First-principles data

Crystal  Space group  Theory  Remark  Formation energy from the elements [eV atom⁻¹]
Y3Ir2AgIn3  P-62m  r2SCAN  -  -0.73
Ti6CoCu5  C2/m  MACE-MPA-0 (machine-learned potential)  doubtful: it relaxed to a cell whose proportions differ from the given one's by over 8%  -0.11